Simulation summary

At the r2SCAN+rVV10 level, the band of the antisymmetric Mo-F stretch of F bonded to Mo and Rh (the higher in wavenumber of 2 such; one mode per cell) at the reacting site after the step MoF6 → MoF5* + F* on bare Rh(111) (1.0 nm² cell) (remark: the product may have lower forms) shows a d_avg of the bonds involved in the stretching mode of 1.965 angstrom and a bond-parallel Cartesian force constant k∥ between the two bonded atoms of 11.7 eV/Å².

At the r2SCAN molecular dynamics level, one impact of a neutral 50 eV Ar atom on reconstructed a-SiO2 surface with F (incident at 30° from the normal, on a line that passes 1.24 Å from O 2.6 Å below the top and 1.90 Å from Si 4.0 Å below the top, slab at 0 K, depths below the host's highest atom, negative above it) (remark: one trajectory, not a mean; a learned potential made the glass) shows a kinetic energy carried by the projectile 26.2 fs into the trajectory of 44.20 eV, a kinetic energy carried by the projectile 29.8 fs into the trajectory of 39.39 eV, a kinetic energy carried by the projectile 45 fs into the trajectory of 38.76 eV, a kinetic energy carried by the projectile 65.4 fs into the trajectory of 26.74 eV, a kinetic energy carried by the projectile 94.7 fs into the trajectory of 26.19 eV and a kinetic energy carried by the projectile 117.7 fs into the trajectory of 26.54 eV.